Simulation summary

compound	space group	system	functional	remark	result
OH-terminated α-cristobalite SiO2(101) with 4.9 OH nm⁻² as single silanols	-	reaction Si-O-H* + SiH3(NiPr2) → Si-O-SiH3* + HNiPr2 (next cycle's ligand exchange; following O-H* + SiCl4 → O-SiCl3* + HCl and then O-SiCl3* + H2O → O-SiCl2(OH)* + HCl and then O-SiCl2(OH)* + H2O → O-SiCl(OH)2* + HCl and then O-SiCl(OH)2* + H2O → O-Si(OH)3* + HCl; the grafted Si is bonded to one O of the surface), A_cell = 1.63 nm²	HSE06-D3(BJ)//r2SCAN+rVV10	r2SCAN+rVV10 missed its lab check on barriers; a higher saddle may lie on the way; a lower path may exist; the by-product is still bonded; the saddle covers only part of the step	reverse barrier (from the adsorbed products) 0.21 eV
monoclinic hafnium dioxide	No. 14	Sn on the Hf site neighboring H in an interstitial position, μ_tot(q = 0) = 1 μB, μ_tot(q = -1) = 0 μB, q = 0 in a metastable atomic configuration	HISS	one charge is never the lowest (negative U); it has rearranged away from the named sites; one vibration describes it poorly; such values missed their lab check	Huang Rhys factor (charge 0, from the geometry of charge -1) 53; effective phonon energy (charge 0, along the 0/-1 configuration coordinate) 31 meV; Huang Rhys factor (charge -1, from the geometry of charge 0) 46; effective phonon energy (charge -1, along the 0/-1 configuration coordinate) 41 meV; emission width at 0 K (electron capture at charge 0) 0.58 eV